Computed values

Calculations on Au2B in P63/mmc, #194 (constrained to the Pt2B lattice) with PBEsol yield a c-axis resistivity–mean free path product of 7.683 10⁻¹⁶ Ω m². With r²SCAN, we obtain for VAu3Cu2 in P4/mmm (on the lattice of VPd3Cu2) a c-axis resistivity–mean free path product of 13.70 10⁻¹⁶ Ω m². With r²SCAN, we obtain for AlMo2Ti3 in P4/mmm, #123 a c-axis resistivity–mean free path product of 31.22 10⁻¹⁶ Ω m². With PBEsol, we obtain for PtNb2 in I4/mcm, #140 (constrained to the Nb2Co lattice) a c-axis resistivity–mean free path product of 9.733 10⁻¹⁶ Ω m².